compound & system & method & remark & result \\
\hline
amorphous mixed oxide of indium, gallium and zinc in the atomic proportions 2:1:2 & O atom (bonded to 1 In, 1 Ga and 1 Zn; 3.19 Å from the defect) at two interstitial H from a split H2 (charge 0; as one H on metal and a hydroxyl; the metals nearest to either H are In at 1.9 Å, Zn at 2.4 Å, Zn at 2.4 Å, Zn at 2.5 Å and Zn at 2.5 Å) & HSE06 on r2SCAN geometries & such values missed their lab check; a learned potential made the glass & ¹⁷O QCC (C_Q) 5.32 MHz \\
one strontium atom on an unsupported GaSe monolayer with one selenium vacancy on the upper side & where it lands from above, in a periodic sheet of 63 atoms & HSE06+rVV10 on r2SCAN+rVV10 geometries & - & highest occupied eigenvalue aligned to the electrostatic vacuum potential on the atom's side -4.56 eV; E_LUMO vs. vacuum level on the side with the atom -2.87 eV \\